DFT results

Cu2 Li2 S4 Ti1 (I$\bar{4}$2m), 1/1 superlattice by GGA-PBE => calculated band gap 1.5 eV